DFT results

1. melt-quenched amorphous Al–B–O (21.6 at.% Al, 18.4 at.% B and 60 at.% O): r²SCAN+rVV10 (remark: a learned potential made the glass) density ρ 2.578 g/cm³, Young's modulus E 93.9 GPa, average cation coordination 3.90, mean bond length 1.653 Å, formation energy E_f -2.88 eV/atom
2. amorphous Fe64B26Nb10: DFT-r2SCAN (remark: a learned potential made the glass) density ρ 7.372 g/cm³, mean coordination number (MCN) 11.9, mean bond length 2.480 Å, formation energy E_f -0.0151 eV/atom
3. melt-quenched amorphous Si–Al–O–N (25.1 at.% Si, 12.4 at.% Al, 50 at.% O and 12.5 at.% N): r²SCAN+rVV10 (remark: a learned potential made the glass) density ρ 2.645 g/cm³, Young's modulus E 114 GPa, average cation coordination 4.09, mean bond length 1.708 Å, formation energy E_f -2.57 eV/atom
4. amorphous Co53Fe24B18Si5: DFT-r2SCAN (remark: a learned potential made the glass) density ρ 7.841 g/cm³, mean coordination number (MCN) 12.2, mean bond length 2.436 Å, formation energy E_f -0.0172 eV/atom
5. amorphous Ge26Se50Te24: r²SCAN+rVV10 (remark: a learned potential made the glass) density ρ 4.636 g/cm³, Young's modulus E 17.8 GPa, mean coordination number (MCN) 2.54, mean bond length 2.462 Å, formation energy E_f -0.118 eV/atom
6. melt-quenched amorphous Zn–Ge–W–O (19 at.% Zn, 10.8 at.% Ge, 7.4 at.% W and 62.8 at.% O): r²SCAN+rVV10 (remark: a learned potential made the glass) density ρ 5.560 g/cm³, Young's modulus E 68.2 GPa, average cation coordination 4.49, mean bond length 1.895 Å, formation energy E_f -1.84 eV/atom
7. amorphous Ca70Ti20Y10: DFT-r2SCAN (remark: a learned potential made the glass) density ρ 2.080 g/cm³, mean coordination number (MCN) 12.1, mean bond length 3.710 Å, formation energy E_f 0.201 eV/atom
8. melt-quenched amorphous Ti–W–Si–O (20.7 at.% Ti, 7.4 at.% W, 2.8 at.% Si and 69.1 at.% O): r²SCAN+rVV10 (remark: a learned potential made the glass) density ρ 4.397 g/cm³, Young's modulus E 77.3 GPa, average cation coordination 5.22, mean bond length 1.880 Å, formation energy E_f -2.93 eV/atom